First-principles data

1. rhombohedral FeAuSi2 (R-3m): r²SCAN (remark: the magnetic order is undecided) net magnetization 0.00 Bohr magnetons per atom
2. triclinic BiWO4 (P-1): r²SCAN+U net magnetization 0.00 Bohr magnetons per atom
3. tetragonal Be2AlPN4 (I-42m): r²SCANh net magnetization 0.00 Bohr magnetons per atom
4. tetragonal LaLuTe3 (P4/mmm): r²SCAN+rVV10 net magnetization 0.00 Bohr magnetons per atom
5. Y7B (R-3m): r²SCAN net magnetization 0.13 Bohr magnetons per atom
6. monoclinic Ni2Au2Se5 (Pm): r²SCAN+rVV10 net magnetization 0.00 Bohr magnetons per atom
7. orthorhombic NiHfS3 (Pnma): r²SCAN+rVV10 net magnetization 0.00 Bohr magnetons per atom
8. rhombohedral OsN2 (osmium dinitride) (R-3): r²SCAN net magnetization 0.00 Bohr magnetons per atom
9. tetragonal VMoC (I4_1md): r²SCAN net magnetization 0.00 Bohr magnetons per atom
10. orthorhombic Ac5Ge8 (Fdd2): HSE net magnetization 0.00 Bohr magnetons per atom
11. orthorhombic Lu2Ni9Al (Cmmm): r²SCAN net magnetization 0.15 Bohr magnetons per atom
12. NbF3 (I4/m): r²SCAN net magnetization 0.00 Bohr magnetons per atom